Computed values

PBE0-D3(BJ) run on gaseous [B(OMe)3]2 finished: B-O distance (centre to ligand) = 1.363 Å, intrinsic atomic orbital charge on the central B = 0.67 e, Bader charge on the central B = 2.38 e, distance between the two central atoms = 3.272 Å
LAK on r2SCAN geometries run on In-Ga-Zn oxide (amorphous, 10:1:1 metal atomic ratio), O atom (bonded to 3 In at 2.06 to 2.19 Å), pristine structure from quench run 1 (remark: such values missed their lab check; a learned potential made the glass) finished: quadrupole coupling C_Q of ¹⁷O = 1.80 MHz
ωB97M(2)//PBE0-D3(BJ) run on gas-phase reaction Hf(vinyl)(NMe2)3 → Hf(NMe2)3 + vinyl (remark: not checked against measurements) finished: bond dissociation enthalpy at 298 K = 379.0 kJ/mol
r2SCAN with semicore states run on amorphous In-Ga-Zn oxide (In:Ga:Zn = 3:2:1), Ga atom (bonded to 5 O at 1.88 to 2.04 Å), defect-free, quenched sample 2 (remark: such values missed their lab check; a learned potential made the glass) finished: quadrupole coupling C_Q of ⁷¹Ga = -8.1 MHz
LDA run on polar orthorhombic (Pca21) Hf0.5Zr0.5O2 with Nb on 6.25% of the cation sites and N on 3.12% of the anion sites, σ = 0, one Hf15Zr15Nb2O62N2 SQS supercell, coherent polarization reversal with polar/spacer layer exchange (remark: the same calculation in r2SCAN+rVV10 missed its lab check; another path to the same state is lower; real films switch at far lower fields) finished: intrinsic coercive field from the path's steepest slope (forward) = 19.3 MV/cm, intrinsic coercive field from the path's steepest slope (backward) = 19.0 MV/cm
HSE06 on r2SCAN geometries run on In-Ga-Zn oxide (amorphous, 2:1:1 metal atomic ratio), In atom (bonded to 5 O; 3.36 Å from the defect) at interstitial H (charge +1; as a hydroxyl; nearest metals Ga at 2.3 Å, Zn at 2.5 Å, In at 2.7 Å, Ga at 2.7 Å and Zn at 2.8 Å) (remark: such values missed their lab check, which had only other elements; a learned potential made the glass) finished: quadrupole coupling C_Q of ¹¹⁵In = 95 MHz
binary-encounter-Bethe (BEB) theory on Hartree-Fock orbitals with an ωB97M-V threshold run on gaseous RhCp(CNMe), name: (cyclopentadienyl)(methyl isocyanide)rhodium (remark: not checked against measurements; Hartree-Fock's electronic state may differ from DFT's; a ground state's spin is unsure) finished: total electron-impact ionization cross section at 50 eV = 22.1 Å², total electron-impact ionization cross section at 70 eV = 23.4 Å², total electron-impact ionization cross section at 100 eV = 22.8 Å², total electron-impact ionization cross section at 200 eV = 18.3 Å², total electron-impact ionization cross section at 500 eV = 10.9 Å², total electron-impact ionization cross section at 1000 eV = 6.62 Å²
r2SCAN run on amorphous phase of InGaZnO4 (270 K/ps quench), O atom (of those within 4 Å) whose 1s level changes most at an O vacancy holding one H (charge -1; with two electrons trapped on metals) (remark: such values missed their lab check; a learned potential made the glass; most sites may ionize in a larger cell; some sites aren't minima in HSE06; most sites include a lasting rearrangement of the glass; most sites are probably less stable than at charge +1) finished: size of the quadrupole coupling C_Q of ¹⁷O (mean over 22 sites) = 4.04 MHz, size of the quadrupole coupling C_Q of ¹⁷O (lowest of 22 sites) = 2.15 MHz, size of the quadrupole coupling C_Q of ¹⁷O (highest of 22 sites) = 5.94 MHz, scatter (1σ) of the size of the quadrupole coupling C_Q of ¹⁷O (over 22 sites) = 1.13 MHz, size of the quadrupole coupling C_Q of ¹⁷O (mean over the 3 sites where it's bonded to 1 In and 2 Ga) = 4.25 MHz, size of the quadrupole coupling C_Q of ¹⁷O (mean over the 3 sites where it's bonded to 1 In, 1 Ga and 1 Zn) = 4.33 MHz
LAK on r2SCAN geometries run on 4H-SiC:As (P63mc, [As] = 1.0×10²¹ cm⁻³, 2.08% of C sites), periodic supercell, dopant charge state q = 0, h site next to 4 Si, undoped r2SCAN cell parameters, site point group 3m, SOC not included (remark: not checked against measurements; another form is close in energy, and other methods may prefer it) finished: shift of the valence band edge on doping (aligned at the host's cores) = 0.030 eV, spectral weight kept by the valence band edge = 95 %, share of the valence band edge on As = 4.4 %, shift of the conduction band edge on doping (aligned at the host's cores) = -0.118 eV, spectral weight kept by the conduction band edge = 99 %, share of the conduction band edge on As = 1.9 %
HSE06 on r2SCAN+rVV10 geometries run on ZnO:Cd (4.17 cat%), layered hexagonal structure with the layers fixed flat, stress-free, Zn46Cd2O48 SQS supercell, one configuration (remark: not checked against measurements) finished: energy relative to the wurtzite phase = 131.0 meV per formula unit
vdW-DF2 run on SiH3(NiPr2) adsorbed on bare Ru(0001), coverage 0.99 per nm², intact (remark: the same calculation in r2SCAN+rVV10 missed its lab check; at best metastable, as a reacted form is lower in r2SCAN+rVV10) finished: adsorption energy (negative if bound) = -0.58 eV
rev-vdW-DF2//r2SCAN+rVV10 run on amorphous AlF3, reaction Al* + 3 F* + 3 Ga(NMe2)3(g) → Al vacancy + Al(NMe2)3(g) + 3 GaF(NMe2)2(g) at a top Al atom (originally bonded to 5 F), 1.39 nm² cell (remark: r2SCAN+rVV10 missed its lab check on which materials etch; one site of one small amorphous model) finished: overall reaction energy per atom removed = 4.63 eV